First-principles data

| Compound | Space group | System | Theory | Remark | Result |
|---|---|---|---|---|---|
| α-cristobalite SiO2(101) with 4.9 OCH3 per nm² | - | etch step (*O)3Si(OCH3) + HF(g) + HF(g) → (*O)2SiF(OCH3) + *OH + HF(g) (HF breaking the Si-O back bond, with a second HF as the proton's relay), 1.63 nm² cell | transition-state theory on r2SCAN+rVV10 | this method missed its lab check on barriers; the products lie above the transition state | log10 of the rate constant in s⁻¹ for reaction from the adsorbed state at 25 °C -7.5; log10 of the rate constant in s⁻¹ for reaction from the adsorbed state at 250 °C 0.3; log10 of the rate constant in s⁻¹ for reaction from the adsorbed state at 600 °C 4.5 |
| substitutional Cl on the O site in amorphous In-Ga-O (In:Ga = 1:5) | - | - | HISS | a learned potential made the glass; not checked against measurements; some of its traps are shallow in r2SCAN, and may ionise in a larger cell | σ of ε(+1/-1) over sites 0.35 eV |
| rutile tin dioxide | P4_2/mnm | Ga substitutional on Sn adjacent to an In substitutional on Sn, charge -1, spin 1/2, about Cs symmetry, nucleus: Sn with 6 O at 2.05 to 2.09 Å, 3.61 Å from the atom with the most spin | PBEsol on HSE06 geometries | - | integrated spin magnetization in the atom's Voronoi volume -0.001 electrons |
| Zn replacing Al at the 180° (10-10) DW in wurtzite-phase AlN | - | IDB* zigzag wall, q = -1, 185 Å² of wall per defect | r2SCAN+rVV10 | not checked against measurements; uncorrected for its images' field, which can attract the wall | Eb to the domain wall (positive if attractive) 0.049 eV; magnitude of the energy change of the defect from one domain to the other 0.000 eV |
| substitutional C on an O site with added H near the amorphous HfO2/amorphous InGaZnO4 interface | - | depth in a-InGaZnO4 = 0.9 Å, relative to interface 1 | HISS | one site in one model; includes a wider rearrangement of the stack; its depth differs with its charge; the passivant doesn't stay bonded at the defect; not checked against measurements | energy released on binding a free H atom, with the Fermi level at the valence-band maximum of amorphous InGaZnO4 5.82 eV; Eb(H) at EF = midgap of a-InGaZnO4 (vs. free H atom, Eb > 0 means bound) 4.04 eV |
| monoclinic zirconia | P2_1/c | La substitutional on Zr adjacent to a H interstitial defect, charge -1, spin 1/2, about C1 symmetry, nucleus: Zr with 7 O at 2.09 to 2.27 Å, 3.32 Å from the atom with the most spin | HSE | this charge is never the stable one | integrated spin magnetization in the atom's Voronoi volume 0.132 electrons; s contribution to the site's PAW-sphere spin magnetisation 0.009 electrons; p-orbital spin population in the atom's PAW sphere 0.001 electrons; d-orbital spin population in the atom's PAW sphere 0.086 electrons; atomic f spin population ρf (PAW sphere) 0.001 electrons |
| gallium arsenide | F-43m | Zn dopant on the Ga sublattice at the As-core Lomer dislocation (pure edge), Burgers vector 1/2⟨110⟩, line along ⟨110⟩, glide plane (001), core structure: 5/7 ring, one defect per 16.0 Å of line | r²SCAN | the crystal between the cell's cores is strongly sheared | nearest-neighbor distance of Zn at the dislocation core, charge state -1 2.48 Å; Löwdin atomic charge of Zn at the dislocation core (defect charge state -1) 1.20 e; core-centre distance of the minimum-energy site, charge -1 3.3 Å; excess Voronoi volume, in the undecorated dislocation core, of the lowest-energy site for defect charge -1 18.9 % |
| the reaction Rh(MeCp)(chd)(g) + 33/4 CH3OH(g) → Rh(s) + 33/4 CO(g) + 12 CH4(g) | - | chd: 1,3-cyclohexadiene | optB88-vdW//rev-vdW-DF2 | this method missed its lab check, putting depositions too far uphill | electronic reaction energy ΔEr -0.88 eV; free energy of reaction, ΔGr, at 200 °C and a partial pressure of 1 bar for each gas -9.44 eV; free energy of reaction, ΔGr, at 300 °C and a partial pressure of 1 bar for each gas -10.97 eV; free energy of reaction, ΔGr, at 400 °C and a partial pressure of 1 bar for each gas -12.48 eV |